We ran LDA on Cd3Zn2SeTe4 in I-4m2 and found that its lowest optical phonon frequency at Γ (imaginary shown as negative) is 18.79 cm^-1.
We ran PBEsol on BiAl5As2Se3 in Pmm2, orthorhombic (remark: doubtful) and found that its electron effective mass is 0.12 m_0.